With r2SCAN+rVV10, we obtain for Ge_1 on clean InAs(110) a dTS(ad–As), shortest, lowest-barrier hop of 2.55 Å, an adatom z coordinate at the saddle point of the easiest hop, with the clean surface's topmost atom at z = 0 of 1.29 Å, a Bader charge in the transition state (TS) of the easiest hop of 0.14 e and an absolute value of the Hirshfeld-projected spin moment on the adatom, easiest-hop TS of 0.05 Bohr magnetons.